GaSb:Ge ([Ge] = 10^19 cm⁻³, growth temperature 700 °C, anion share 0) by VASP (PBEsol with hybrid band edges) -> log10 p (cm^-3) 19.23, acceptor ionisation energy 0.0104 eV, solute supersaturation Δμ -0.595 eV